First-principles data

crystal & system & functional & remark & E$_{kin}$,slab(t = 0.8 fs) [eV] & E$_{kin}$,slab(t = 5 fs) [eV] & E$_{kin}$,slab(t = 9.2 fs) [eV] & E$_{kin}$,slab(t = 13.4 fs) [eV] & E$_{kin}$,slab(t = 17.3 fs) [eV] & E$_{kin}$,slab(t = 18.2 fs) [eV] \\
\hline
Si(111), with one H on each top Si atom, after 5.2 exchanges per nm² of H for Cl & one impact of a neutral 50 eV Ar atom, incident along the normal, aimed at a point 0.1 Å from the highest Si atom, on a line that passes 0.10 Å from H 1.5 Å above the top and 0.10 Å from Si at the top, slab at 0 K, depths below the host's highest atom, negative above it & r2SCAN molecular dynamics & one trajectory, not a mean & 0.00 & 0.00 & 0.04 & 0.42 & 4.61 & 9.16 \\